Simulation summary

ZrTi2In5 (I4/mmm), (100) surface, 6.4 Å film
functional: DFT (LDA)
work function Φ: 4.36 eV

LaNi2SnP (P4/nmm), (100) surface, 6.4 Å film
functional: DFT (LDA)
work function Φ: 3.77 eV

Sc3BC3 (P4/mmm), (110) surface, 11.7 Å film
functional: MGGAC
work function Φ: 3.77 eV

TiAlN(100) surface (#119), film 8.3 angstroms in thickness
functional: DFT (r2SCAN)
work function Φ: 3.41 eV

FeCr₂S₄ (iron chromium sulfide) (#12), (010) surface, film 4.7 angstroms in thickness
functional: DFT (r2SCAN)
remark: doubtful
work function Φ: 5.28 eV

ordered HfS₁.₆Se₀.₄, neutral vacant selenium site in a sheet, 30-atom supercell
functional: DFT (LDA)
work function Φ: 5.09 eV

V₅Cr₄Zn(101) surface (#123), film 8.6 angstroms in thickness
functional: DFT (r2SCAN)
work function Φ: 3.79 eV

ZrCoBC(100) surface (#129), film 5.0 angstroms in thickness
functional: DFT (r2SCAN)
work function Φ: 4.31 eV